[r2SCAN meta-GGA] CuSn₄S₈ (F4̄3m, cubic): width of the transparency window above the lowest plasmon = 0.60 eV, hyperbolic bandwidth = 0.00 eV, CIE 1976 a,b chroma = 3, L* = 57, a* = -1, yellowness (b*) = -3